Computed values

Compound, Symmetry, Case, Functional, Remark, Result
zinc-blende boron nitride, -, "sulfur replacing nitrogen complexed with silicon replacing boron, minimum-energy configuration at every charge state", DD-r²SCAN, the pair may not be bound; not checked against measurements, "lowest principal value of the elastic dipole (positive if it expands the crystal) (charge +2, Fermi level at the valence band top) 39.7 eV; middle principal value of the elastic dipole (positive if it expands the crystal) (charge +2, Fermi level at the valence band top) 44.2 eV; highest principal value of the elastic dipole (positive if it expands the crystal) (charge +2, Fermi level at the valence band top) 44.2 eV"
cubic Y2O3, Ia-3, "Si on Y's site next to a vacancy of O, charge +2, C1 symmetry, local vibrational mode: the 4th highest of 4, mostly of atoms other than the defect's Si", r2SCAN, "its lab check passed, but had no case like this", harmonic wavenumber 731 cm-1; harmonic wavenumber (³⁰Si in place of ²⁸Si at the defect's Si) 729 cm-1
OH-terminated α-cristobalite SiO2(101) bearing 4.9 single Si–OH groups per square nanometer, -, "C atom (in C4H11NSi; bonded to 3 H and N; one of 2 alike) of the adsorbed product of the step O-SiMe2(NMe2)* + H → O-SiMe(NMe2)(CH2)* + H2 (earlier: SiMe2(NMe2)2 binds at O-H and loses NMe2 as HNMe2), surface coverage 0.61 nm⁻²", PBEsol ΔSCF on r²SCAN+rVV10 geometries, not checked against measurements; the product may have lower forms, core-level C 1s binding-energy shift (relative to C bonded to 3 H and N in gaseous SiMe2(NMe2)2) 0.15 eV
ruthenium, P63/mmc, "Co impurity on the (0001) surface, unreconstructed vicinal (01-19) surface with alternating A and B steps, mean terrace width 10.5 Å, Co substituting for an edge Ru atom of the close-packed B step (triangular microfacet), one Co per 8.1 Å of step length", RPBE on rescaled PBEsol geometries, -, magnetic moment of Co 1.5 μB
"In-Ga-Zn oxide (amorphous, 3:2:1 metal atomic ratio)", -, "O atom (bonded to 2 Ga and 1 Zn; 3.46 Å from the defect) at an O vacancy holding one H (charge +1; as H on metal; the missing O was bonded to 1 In, 2 Ga and 1 Zn; nearest metals Ga at 1.9 Å, In at 2.4 Å, Zn at 2.5 Å, Ga at 2.6 Å and Ga at 3.5 Å)", LAK on r²SCAN geometries, such values missed their lab check; a learned potential made the glass, quadrupole coupling C_Q of ¹⁷O 3.89 MHz
gallium arsenide, F-43m, "ordered alloy formed by replacing 1 out of every 8 Ga atoms with C, cell formula Ga7CAs8, SG F-43m, charge 0, tensile axis [111], other σij = 0", RPBE, "not checked against measurements; the structure may change to another form before the highest stress; earlier instabilities weren't tested; the guest probably rearranges at a first, lower peak", "ideal tensile strength (a later, higher peak of the true stress) 6.91 GPa"
baddeleyite-type hafnium oxide, -, "oxygen divacancy, first O site 4-coordinate by Hf, mean 2.20 Å, second O site 4-coordinate by Hf, mean 2.20 Å, spin-only moments 1 μB (charge -1) and 0 μB (charge -2)", HISS, the spin is unsure; this method missed its lab check, transition level above valence band (-1/-2) 6.07 eV; transition level below conduction band (-1/-2) 0.51 eV
bond scission in AlH(CH3)2* to give AlH(CH3)* and CH3* on Al-terminated Al3Ti(110) with a pre-existing F adlayer of 15.0 atoms per nm², -, lateral cell area: 1.4 nm², optB88-vdW//rev-vdW-DF2, "the same calculation in rev-vdW-DF2 missed its lab check on clean surfaces' barriers; the surface itself rearranges; an adsorbed state may be short-lived; the layer has a lower arrangement that the search missed; the barrier may be too high, as the path starts above the reactants' lowest state; the saddle has no imaginary mode on a rigid slab; the layer rearranges into a higher form than its reference, and a lower one may exist; may include a further rebuilding of the surface; the saddle is mainly another motion than the bond's breaking", activation barrier from the adsorbed reactant 1.62 eV
Al3Ru2, I4/mmm, "vacancy-assisted rhodium migration, Rh_Al + V_Al start, lowest-energy pair with Rh on the Ru site, rich limits from the elemental phases or spontaneous vacancy formation, competing phases ignored", optB86b-vdW on r²SCAN geometries, the same calculation in r2SCAN missed its lab check; an upper bound; diffusion in real samples may be far faster, activation energy of diffusion with equilibrium vacancies (Ru-rich) 2.52 eV; activation energy of diffusion with equilibrium vacancies (Al-rich) 3.63 eV
pristine (111) facet of Rh, -, "ordered monolayer of the carboxylic acid C13H23F3O2 (R-COOH → RCOO* + ½ H2, R = 12,12,12-trifluorododecyl), 3.22 molecules/nm², 1 per cell", BEEF-vdW on rev-vdW-DF2 geometries, this kind of calculation missed its lab check; such changes were mostly too negative, change in work function on coating -0.61 eV
β-gallium oxide, C2/m, "sulfur replacing oxygen complexed with an oxygen-site vacancy, first O site 3-coordinate by Ga, mean 1.91 Å, second O site 4-coordinate by Ga, mean 2.01 Å, spin-only moments 1 μB (charge +3) and 0 μB (charge +2)", HISS, "one charge is never the lowest (negative U); the same atoms are lower as another defect; the pair isn't bound at some charges; from an extrapolated curve; such barriers missed their lab check, and real ones can be far lower", classical capture barrier from the configuration-coordinate curves (electron capture at charge +3) 1.31 eV
adsorbate-free cubic-phase TaN(100) with structural distortion, -, "surface Ta atom (bonded to 5 N, and to F of the adsorbate; 0.5 Å below the adsorbate-free surface's top heavy atom) beside reacted CH3F (split into CH3 (on Ta) and F (on Ta)), surface coverage 0.65 nm⁻²", RPBE ΔSCF on r²SCAN+rVV10 geometries, "its lab check passed, but had no case like this; the thin slab distorts; the surface is metastable, as it has a lower form; the slab is probably too thin, so it may be 0.4 eV off; other products may be lower", core-level Ta 4f7/2 binding-energy shift (relative to the substrate's own line) 0.33 eV
wurtzite AlN with Ca on 8.33% of the cation sites and Hf on 8.33% of the cation sites, -, "(0001) film at +2% biaxial strain, one quasi-random Al40Ca4Hf4N48 cell, lowest unconstrained path found for polarization reversal in 48 formula units", r2SCAN, not checked against measurements, switching barrier 61.1 meV per formula unit
amorphous In-Ga-Zn oxide (In:Ga:Zn = 2:1:3), -, "O atom (neighbours Ga at 1.85 Å (which has 4 O), In at 2.22 Å (5 O), In at 2.34 Å (6 O)), defect-free, quenched sample 1, 1 eV broadening, energy scale calibrated to ZnO's measured peak", LAK with a full core hole on r²SCAN geometries, not checked against measurements; a learned potential made the glass, peak cross-section of the O K-edge absorption (1st of 4 peaks) 0.82 Mb; peak cross-section of the O K-edge absorption (2nd of 4 peaks) 0.84 Mb; peak cross-section of the O K-edge absorption (3rd of 4 peaks) 0.90 Mb; peak cross-section of the O K-edge absorption (4th of 4 peaks) 0.32 Mb
non-crystalline InGaZnO4 formed by cooling at 3 kelvin per picosecond, -, "O atom (bonded to 1 In and 2 Ga; 2.94 Å from the defect) at an O vacancy (charge +2; the missing O was bonded to 1 In, 1 Ga and 1 Zn; nearest metals In at 2.1 Å, Ga at 2.4 Å, Zn at 2.7 Å, Ga at 3.6 Å and Ga at 3.7 Å)", r2SCAN, "not checked against measurements; a learned potential made the glass; includes a lasting rearrangement of the glass; without the cell's charged background, about 0.2 eV higher per unit of positive charge; with the core hole its sign may differ", initial-state O 1s binding-energy shift (relative to its element's mean in the defect-free film) 1.30 eV; initial-state O 1s binding-energy shift (relative to the same atom without the defect) 0.81 eV
polar orthorhombic HfO2 (space group Pca2_1) with 3.12% of the cations replaced by Ca and 6.25% by Ta, -, "stress-free, one SQS (Hf29Ta2CaO64), homogeneous switching, polar layers become spacers and spacers become polar", r²SCAN+rVV10, not checked against measurements; another path to the same state is lower, switching barrier 83.0 meV per formula unit
gaseous Mn(NH2)(CO)3, -, name: amidotricarbonylmanganese, r²SCAN-D4//ωB97X-D3(BJ), -, electronic energy of the triplet relative to the singlet 0.67 eV
amorphous gallium zinc oxide with an atomic Ga:Zn ratio of 5:1, -, "O atom (bonded to 3 Ga; 2.77 Å from the defect) at an O vacancy (charge +2; the missing O was bonded to 3 Ga; nearest metals Ga at 2.6 Å, Ga at 2.7 Å, Ga at 2.8 Å, Ga at 3.0 Å and Ga at 3.4 Å)", HSE06 on r²SCAN geometries, such values missed their lab check; a learned potential made the glass, quadrupole coupling C_Q of ¹⁷O 6.30 MHz
gas-phase dissociation SbCl2(NHtBu)⁺ → SbCl(NHtBu) + Cl⁺, -, -, ωB97M-V//ωB97X-D3(BJ), not checked against measurements; the ion is at best metastable, dissociation energy at 0 K 8.10 eV
Ti_4 cluster on the clean GaN(10-10) surface, -, "lowest-energy geometry found, no chemical reaction with the support", r²SCAN+rVV10, this method missed its lab check; rests on an intact structure that is metastable against reacting with the surface; the program warned about an electronic state; the flat form isn't level, energy per atom relative to the bulk metal 0.49 eV; binding energy per atom against free atoms (positive if bound) 4.39 eV; energy to split into adsorbed clusters of 2 and 2 atoms -0.67 eV
tantalum disilicide, P6222, "C40, [01-10](0001) shear, all other σij = 0", r2SCAN, -, true shear stress (at 18.8% shear strain) 21.9 GPa; true shear stress (at 19.2% shear strain) 21.9 GPa; true shear stress (at 20.1% shear strain) 21.4 GPa; true shear stress (at 21% shear strain) 20.6 GPa
"Hf0.75Zr0.25O2 in the tetragonal P42/nmc structure with Ca replacing 3.12% of the cations, charge-balanced by vacancies on 1.56% of the O sites", -, "0 GPa, Hf23Zr8CaO63 quasirandom supercell, single configuration", r²SCAN+rVV10, -, density 9.194 g/cm³; effective polar phonon frequency 172 cm-1
Ir(111) with a quarter monolayer of O adsorbed at fcc hollows in a (2×2) pattern, -, "N atom (in C10H28N5Ta; bonded to 2 C and Ta; N-C 1.32 to 1.47 Å, N-Ta 2.23 Å) of reacted Ta(NMe2)5 (split into C10H28N5Ta (on Ir and O) and 2 × H (on Ir)), surface coverage 0.98 nm⁻²", RPBE ΔSCF on r²SCAN+rVV10 geometries, not checked against measurements; other products may be lower, "core-level N 1s binding-energy shift (relative to N bonded to 2 C and Ta in gaseous Ta(NMe2)5, a mean over 5 such atoms, after adding the adsorbate-free surface's work function) 0.17 eV"
"In-Ga-Zn oxide (amorphous, 1:2:1 metal atomic ratio)", -, "O atom (bonded to 2 In, 1 Ga and 1 Zn; 2.50 Å from the defect) at interstitial H (charge +1; as a hydroxyl; nearest metals Ga at 2.4 Å, Ga at 2.8 Å, Ga at 2.8 Å, Zn at 2.8 Å and Ga at 2.9 Å)", HSE06 on r²SCAN geometries, such values missed their lab check; a learned potential made the glass; includes a lasting rearrangement of the glass, quadrupole coupling C_Q of ¹⁷O 4.07 MHz